Simulation summary

r2SCAN meta-GGA run on InBi intermetallic (No. 11) (remark: doubtful) finished: E − E(P2/m order, 50% unlike pairs) = 12.58 meV per atom